Calculated properties

[r2SCAN meta-GGA] 3R-silver gallium oxide: conduction-band effective mass = 0.36 m_e
[r²SCAN+rVV10] rubidium lead magnesium chloride (Rb2PbMgCl6) (Fm-3m): conduction-band effective mass = 0.50 m_e
[r²SCAN+rVV10] CaYAgTe3 (C2/m): conduction-band effective mass = 0.36 m_e
[r2SCAN meta-GGA] actinium zirconium oxide (Ac2Zr2O7) (Fd-3m): conduction-band effective mass = 0.73 m_e
[r2SCAN meta-GGA] ordered Ge0.5Si0.5 (C2/m): conduction-band effective mass = 0.27 m_e
[r²SCAN+rVV10] C10H14N8O2 (P-1): conduction-band effective mass = 1.60 m_e
[r2SCAN meta-GGA] yttrium metaborate (Ibam): conduction-band effective mass = 1.10 m_e
[r2SCAN meta-GGA] RhNaSeS (R3m): conduction-band effective mass = 0.36 m_e
[r²SCAN+rVV10] PrTeI (Pmmn): conduction-band effective mass = 0.47 m_e
[r²SCAN+U] Y3Fe4CmO12 (Pm): conduction-band effective mass = 5.20 m_e
[r²SCAN+rVV10] C7H8ClN3O4S2 (P21): conduction-band effective mass = 15.00 m_e
[r²SCAN+U] FeMnLaSrO6 (Cm): conduction-band effective mass = 1.00 m_e
[r2SCAN meta-GGA] rubidium sodium magnesium hydride (Rb2NaMg2H7) (I4/mmm): conduction-band effective mass = 0.78 m_e
[r²SCAN+U] Ni2O5S (C2/m): conduction-band effective mass = 14.00 m_e
[r2SCAN meta-GGA] sodium molybdenum nitride (Na3MoN3) (Cc): conduction-band effective mass = 0.85 m_e
[r²SCAN+rVV10] C10H8Cl4N2Zn (P-1): conduction-band effective mass = 8.40 m_e
[r2SCAN meta-GGA] Ge3SiO8 (P3221): conduction-band effective mass = 0.47 m_e
[r2SCAN meta-GGA] calcium metavanadate (C222): conduction-band effective mass = 4.20 m_e
[r²SCAN+rVV10] potassium lead terbium chloride (KPbTbCl6) (P-31c): conduction-band effective mass = 2.90 m_e
[r²SCAN+rVV10] BaSrTe4 (P4/nbm): conduction-band effective mass = 0.46 m_e
[r²SCAN+rVV10] strontium indium arsenide (SrIn2As2) (P2/m): conduction-band effective mass = 0.14 m_e
[r2SCAN meta-GGA] PdCuP2O7 (C2/c): conduction-band effective mass = 2.20 m_e
[r2SCAN meta-GGA] Rb2TeF7 (C2/c): conduction-band effective mass = 14.00 m_e
[r2SCAN meta-GGA] Dy3NSe3 (Pnma): conduction-band effective mass = 0.48 m_e